Simulation summary

formula & case & method & remark & Fermi level, counted upwards from the conduction band minimum, at which the ion takes two electrons and parts into a neutral O vacancy and a distant ion (charge +1) [eV] \\
\hline
fluorine substituting for oxygen in amorphous indium gallium oxide with In:Ga = 2:1 & at an O site with original Ga–O bonds of 1.92 and 1.93 Å and In–O bonds of 2.12 and 2.17 Å & HSE06 & a learned potential made the glass; not checked against measurements; one site in one model & 0.76 \\
F on O's site in amorphous In-Ga-Zn oxide (In:Ga:Zn = 2:3:1) & at an O site originally bonded to Ga at 1.91 Å, Zn at 1.95 Å, Zn at 1.98 Å, In at 2.20 Å & HISS & a learned potential made the glass; not checked against measurements; one site in one model; a lower form of another sort isn't counted & -0.20 \\
F_O in amorphous In-Ga-Zn-O (In:Ga:Zn = 1:1:4) & O site originally coordinated by Ga (1.82 Å) and two Zn (1.90 and 1.94 Å) & HSE06 (relaxed in HSE06) & a learned potential made the glass; not checked against measurements; one site in one model & 0.53 \\
substitutional F at the O site in amorphous InGaZnO$_{4}$ quenched at 270 K/ps & O position, pre-defect bond distances (Å): 1.84 (Ga), 1.98 (Zn), 2.15 (Zn), 2.20 (In) & HSE06 & a learned potential made the glass; not checked against measurements; one site in one model & 0.49 \\
fluorine substituting for oxygen in amorphous indium gallium oxide with In:Ga = 1:1 & substituting an O whose pristine bonds were Ga 1.82 Å, In 2.03 Å, Ga 2.11 Å & HSE06 & a learned potential made the glass; not checked against measurements; one site in one model & 0.43 \\
Cl on O's site in amorphous Ga-Zn oxide (Ga:Zn = 1:5) & at an O site originally bonded to Zn at 1.90 Å, Zn at 1.95 Å, Zn at 1.99 Å, Zn at 2.06 Å & DD-PBE0 & a learned potential made the glass; not checked against measurements; one site in one model & -0.09 \\
F_O in amorphous In-Ga-Zn-O (In:Ga:Zn = 1:4:1) & at an O position whose bonds measured 1.82 and 1.83 Å to Ga and 2.02 Å to Zn before the defect was introduced & DD-PBE0 & a learned potential made the glass; not checked against measurements; one site in one model; it settled at another place or with other bonds; includes a lasting rearrangement of the glass & -0.23 \\
Cl_O in amorphous In-Ga-Zn-O (In:Ga:Zn = 3:2:1) & average over sites & HISS & a learned potential made the glass; not checked against measurements; some of the neutral vacancies are shallow in r2SCAN, and may ionise in a larger cell & 0.45 \\
fluorine substituting for oxygen in amorphous indium gallium oxide with In:Ga = 1:2 & original local environment of the O site: 2 Ga at 1.85 and 2.21 Å, 2 In at 2.12 and 2.19 Å & HISS & a learned potential made the glass; not checked against measurements; one site in one model & 0.01 \\
Cl on O's site in amorphous Ga2O3 & at an O site originally bonded to Ga at 1.86 Å, Ga at 1.94 Å, Ga at 2.05 Å, Ga at 2.08 Å & r2SCAN & a learned potential made the glass; not checked against measurements; one site in one model; includes a lasting rearrangement of the glass; a lower form of another sort isn't counted & -0.20 \\
F on O's site in amorphous Ga-Zn oxide (Ga:Zn = 1:2) & at an O site originally bonded to Ga at 1.85 Å, Zn at 1.97 Å, Zn at 2.02 Å, Zn at 2.12 Å & DD-PBE0 & a learned potential made the glass; not checked against measurements; one site in one model & -0.25 \\
F_O in amorphous In-Ga-Zn-O (In:Ga:Zn = 1:3:6) & at an O site with original Ga–O bonds of 1.87 and 1.95 Å and Zn–O bonds of 1.99 and 2.33 Å & HSE06 & a learned potential made the glass; not checked against measurements; one site in one model & 0.39 \\
fluorine substituting for oxygen in amorphous gallium zinc oxide with Ga:Zn = 5:1 & in place of an O atom that had three Ga nearest neighbors at 1.85, 1.85 and 1.89 Å & DD-PBE0 & a learned potential made the glass; not checked against measurements; one site in one model; it settled at another place or with other bonds & -0.68 \\
F_O in amorphous In-Ga-Zn-O (In:Ga:Zn = 1:1:2) & at an O position whose bonds measured 1.84 and 1.88 Å to Ga and 1.97 Å to Zn before the defect was introduced & HISS & a learned potential made the glass; not checked against measurements; one site in one model; includes a lasting rearrangement of the glass & 0.34 \\
fluorine substituting for oxygen in amorphous indium zinc oxide with In:Zn = 1:2 & at an O site originally bonded to Zn at 1.93 Å, Zn at 2.07 Å, Zn at 2.07 Å, Zn at 2.15 Å, Zn at 2.16 Å & r2SCAN & a learned potential made the glass; not checked against measurements; one site in one model & 0.93 \\
fluorine substituting for oxygen in amorphous indium gallium oxide with In:Ga = 1:5 & in place of an O atom that had three Ga nearest neighbors at 1.84, 1.84 and 1.92 Å & HSE06 (relaxed in HSE06) & a learned potential made the glass; not checked against measurements; one site in one model; it settled at another place or with other bonds; includes a lasting rearrangement of the glass & 0.32 \\
F_O in amorphous In-Ga-Zn-O (In:Ga:Zn = 5:1:3) & average over sites & DD-PBE0 & a learned potential made the glass; not checked against measurements; the sites that gave a value needn't be typical; some of the neutral vacancies are shallow in r2SCAN, and may ionise in a larger cell & 0.60 \\
F_O in amorphous In-Ga-Zn-O (In:Ga:Zn = 3:1:1) & first shell of the O site before the defect is introduced: Zn at 2.07 Å, In at 2.12, 2.16 and 2.22 Å & HISS & a learned potential made the glass; not checked against measurements; one site in one model & 0.46 \\
F_O in amorphous In-Ga-Zn-O (In:Ga:Zn = 3:1:2) & first shell of the O site before the defect is introduced: Ga at 1.95 Å, In at 2.08, 2.19 and 2.27 Å & DD-PBE0 & a learned potential made the glass; not checked against measurements; one site in one model & -0.33 \\